With r²SCAN+rVV10, we obtain for the reaction Si-H + NH3 → Si-NH2 + H2 of one molecule with one Si-H bond in hydrogenated amorphous SiCN with 39 atomic percent hydrogen (simulated as Si36N22C28H54) (at one 1.49 Å bond picked for a low product, with the attacked Si bonded to 1 H, 2 N and 1 C, and the leaving H to 1 Si, in the product) (remark: the glass is a bond-switching model) a Bader charge of the attacked Si of 3.02 e and a Bader charge of the molecule's N of -1.63 e.